hexagonal tantalum disulphide (space group P6_3/mmc, no. 194) was studied in r²SCAN+rVV10, where its site-resolved magnetic moment (Ta) equals 0.32 μB.